Within DFT (r2SCAN), the Mg_i defect in baddeleyite-type hafnium oxide (defect charge of +2) is found to have a distance from Mg to O (the 4th nearest O) of 2.01 Å, a stretching force constant between Mg and O (the 4th nearest O) of 4.0 eV/Å², a distance from Mg to O (the 5th nearest O) of 2.08 Å, a stretching force constant between Mg and O (the 5th nearest O) of 2.1 eV/Å², a distance from Mg to Hf (the nearest Hf) of 2.51 Å and a stretching force constant between Mg and Hf (the nearest Hf) of 10.1 eV/Å².